Simulation summary

| Formula | Functional | Remark | Result |
|---|---|---|---|
| a single W adatom on Cu(110) under 1.5% of biaxial compression | RPBE | not checked against measurements; the adatom is metastable, as it's lower once it enters or rearranges the surface; the adatom is partly embedded, or the surface buckles under it | minimum activation energy for surface diffusion by hopping 0.270 eV; adatom migration barrier for hopping in the second most favourable direction 1.864 eV; surface exchange barrier 0.020 eV |
| Bi/Ta(110) (single adatom) | RPBE | the same calculation in r2SCAN+rVV10 missed its lab check on barriers | minimum activation energy for surface diffusion by hopping 0.342 eV |